DFT results

1. CH3Br adsorbed on the Mo(110) surface: r2SCAN+rVV10//rev-vdW-DF2 (remark: the same calculation in rev-vdW-DF2 missed its lab check on binding energies) harmonic ΔG_ads at 200 °C, 10 Pa 0.08 eV, harmonic ΔG_ads at 300 °C, 10 Pa 0.30 eV, harmonic ΔG_ads at 400 °C, 10 Pa 0.52 eV